Calculated properties

[GGA-PBEsol] CsCuC2 (cesium copper carbide) (P4_2/mmc, #131), N incorporated on the C sublattice, 1 in every 16 substituted (remark: doubtful): net spin moment of the cell = 0.247 μB, largest spin moment on one atom = 0.012 μB
[SevenNet-0 (machine-learned potential)] CsCl-type YbPd, neutral Pd vacancy, Pd-rich limit, 32-atom supercell: formation energy = 1.5 eV
[r²SCAN+rVV10] RbKMgH4 (rubidium potassium magnesium hydride) (I4mm, #107), (100) facet, 6.1 Å slab: ionization energy = 3.6 eV
[HISS] Hf2TiIrO8 (hafnium titanium iridium oxide) (Cmm2, #35), (010) facet, 10.1 Å slab (remark: doubtful: it includes the strain energy of another functional's geometry): surface energy = 1.2 J/m2
[GGA-PBEsol] La3B2N4(100) (Immm, #71), 7.2 Å slab: work function = 2.7 eV
[MVS] alpha-SrUO4(11-20), 3.9 Å slab: ionization energy = 5.2 eV
[HSE06] theta-Al2O3, Nb incorporated on the Al sublattice (6-fold site), 1 in every 12 substituted (remark: doubtful: differences from other cells or methods may come from unequal k-meshes, smearings or other settings): largest spin moment on one atom = 1.118 μB
[HSE12s] Fe2PtNi (R-3m), (11-20) surface, 5.2 Å film: computed band gap = 0.0 eV